First-principles data

At the r²SCAN level, GaSn$_{2}$I$_{5}$ [I4/mcm] shows a minimum vertical gap E$_{g}$,dir of the model's initial r²SCAN bands of 1.53 eV.

According to r²SCAN+rVV10, ilmenite-type TlSbO$_{3}$ has an effective hole mass m$_{h}$* along the direction of largest mass of 0.99 m₀, an energy separation between the highest and second-highest valence bands at the VBM k-point of 1.81 eV, a minimum interband spacing to the next-higher band over near-edge electron states of 1.48 eV, a minimum energy spacing between the highest and second-highest valence bands near the band edge of 1.67 eV and an avg. intralayer hole eff. mass of 0.99 m₀.

At the PBEsol, for the best-conducting or the mean polarisation level, BaTl$_{2}$Sb [P4/mmm] (wavelength: 532, thickness: 10) shows a ħω_p of the lowest plasmon (most conductive polarisation or polarisation average) of 10.35 eV.

According to r²SCAN, RbNa(BF$_{4}$)$_{2}$ [P$\bar{3}$] has a computed band-gap energy of 8.83 eV.